Computed values

Task: estimate the LDA result for the (100) orthorhombic IrNiGe2 surface in #31 (t_film = 7.3 Å).
Answer: work function 4.9 eV